Simulation summary

HSE06 run on Hg3ZnSe4 in I-42m, (100) surface, 6.0 Å film finished: E_vac − E_CBM = 4.48 eV
HLE17 run on hexagonal Lu5Si3 in P63/mcm finished: density of states N(E) averaged over approximately E_F ± 0.4 eV = 0.431 states/eV per atom
TASK run on trigonal Be2NaRb3F8 in P-3m1, lithium dopant on a beryllium site, 12.5% Li-doped finished: total magnetic moment per cell = 1.007 μB, largest local spin magnetic moment μ_spin = 0.546 μB
PBEsol run on rhombohedral Al2Pd7Sr3 in R-3m finished: average volume per atom = 19.0 Å3/atom
optPBE-vdW run on DyNbO4 in C2/c finished: largest local spin magnetic moment μ_spin = 4.840 μB
LDA run on CsRhSe2 in P-3m1 finished: theoretical maximum gap around the Fermi energy = 0.718 eV, theoretical E_LUMO − E_HOMO = 0.718 eV
r²SCAN run on tetragonal Al5Ni2Co2Ir in P4mm, (110) surface plane, slab thickness = 4.1 Å finished: DOS spin polarization near E_F = 0.30 %, largest local spin magnetic moment μ_spin = 1.666 μB
r2SCAN+rVV10 run on monoclinic PtSnZrS6 in Cm, 2D form, 2 monolayers finished: theoretical E_gap = 1.46 eV
r²SCAN run on Au3Hf2, (110)-oriented film, approximately 7 Å thick, with Ag on the outermost Au sites (remark: doubtful) finished: density of states N(E) averaged over approximately E_F ± 0.2 eV = 0.868 states/eV per atom
v2-sregTM run on monoclinic ZrY5Sb6 in C2/m, neutral vacant yttrium site (site 1 of 3), supercell of 36 atoms finished: density of states N(E) averaged over approximately E_F ± 0.4 eV = 0.235 states/eV per atom
OFR2 run on In3Al3B2N8 in Cmm2, neutral N vacancy (site 4 of 4), 32-atom cell, from the pure elements (remark: doubtful: it includes the strain energy of another functional's geometry) finished: ΔE_f = 1.84 eV
LDA run on monoclinic Zn3Pd2Sr2 in C2/m, (110) surface plane, slab thickness = 11.4 Å finished: density of states N(E) averaged over approximately E_F ± 0.2 eV = 0.466 states/eV per atom
PBEsol run on orthorhombic ZnZrY in Cmcm, neutral interstitial argon, 36-atom supercell, elemental reference states finished: ΔE_f = 4.74 eV
HISS run on tetragonal Cr3B2 in P4/mbm, (101) surface plane, slab thickness = 8.9 Å finished: density of states N(E) averaged over approximately E_F ± 0.2 eV = 0.325 states/eV per atom
vdW-DF2 run on tetragonal PdPt2V in P4/mmm, neutral antisite vanadium on the palladium sublattice, 32-atom supercell, elemental reference states (remark: doubtful: it includes the strain energy of another functional's geometry) finished: ΔE_f = -0.70 eV
SOGGA run on orthorhombic Ti2Zr3N5 in Immm, (010) surface plane, slab thickness = 8.9 Å (remark: doubtful: it includes the strain energy of another functional's geometry) finished: surface formation energy = 1.61 J m-2